DFT results

KSbI4 (C2/m), +1.5% biaxial strain in the (100) plane, other dimensions held by evGW0@r2SCAN -> theoretical band gap 2.82 eV
C2Cl4N3As (Cmcm) by rVV10 -> shear modulus (Hill average) 4.25 GPa, Young's modulus (Hill average) 11.58 GPa, Poisson's ratio (Hill average) 0.361
InPd2Hf (P4/mmm, #123) by AM05 (remark: doubtful: it includes the strain energy of another functional's geometry) -> formation energy -0.66 eV per atom
PbGeBr4 (C2/m, #12) by rVV10 (remark: doubtful) -> hole mass (harmonic mean over directions) 0.837 m_e